First-principles data

Within hybrid DFT (HSE06), the bismuth tantalum niobium oxide Bi2TaNbO8 (space group C2, no. 5) (remark: doubtful: it includes the strain energy of another functional's geometry) is found to have a ΔH_mix relative to BiNbO4 (C2/c) and BiTaO4 (C2/c) of 1.201 meV/atom.